First-principles data

When Si$_2$N$_2$O (Cmc2$_1$, orthorhombic) (sinoite, c < b < a, (001) plane sheared along [010], other stress components allowed to relax) is calculated with r2SCAN, the linear-elastic shear modulus is 146 GPa.
We ran r2SCAN on KTaO$_3$ (Pm$\bar{3}$m, cubic) (cubic perovskite lattice, sheared along [110] on the (001) plane, other strains unconstrained) and found that its linear-elastic shear modulus is 107 GPa.
When Si$_3$N$_4$ (P31c, trigonal) (α-Si$_3$N$_4$-type structure, sheared in the [0001] direction on (11$\bar{2}$0) planes, other five stress components relaxed) is calculated with r2SCAN (remark: the indices depend on the axes' setting, which may be turned 180° about c from the usual one), the linear-elastic shear modulus is 136 GPa.